DFT results

According to harmonic transition-state theory on optB88-vdW//rev-vdW-DF2, CHC(O)CHCC(C)CC* + O* → CCC(C)CCHC(C)O* + OH* on Ru(10-11) (remark: the same calculation in rev-vdW-DF2 missed its lab check on barriers) has a 200 °C forward rate constant per site at unit coverages, log10(k/s⁻¹) of -3.8, a 300 °C forward rate constant per site at unit coverages, log10(k/s⁻¹) of -0.8, a 400 °C forward rate constant per site at unit coverages, log10(k/s⁻¹) of 1.3 and a log10 of the reverse reaction rate per site in s⁻¹ at unit coverages and 300 °C of 1.5.